Calculated properties

## WMoTeSe3 in P1, Se-site As (As_Se) (site 3 of 6), on 1 of 12 sublattice sites
r²SCAN+rVV10 results
substitution energy E_sub: 1.49 eV

## Sb4STe5 in P1, Te-site Br (Br_Te) (site 3 of 5), on 1 of 15 sublattice sites
PBE+D3(BJ) results
remark: doubtful
substitution energy E_sub: -0.27 eV